Task: estimate the optB88-vdW result for the (001) surface of CaAgZn [C2/m] (5.3 Å film).
Answer: computed energy gap 0.0 eV

Q: What does PBE give for InSc2N3 (10-10) [#164] (thickness t = 8.4 Å)?
A: The ionization energy is 3.7 eV.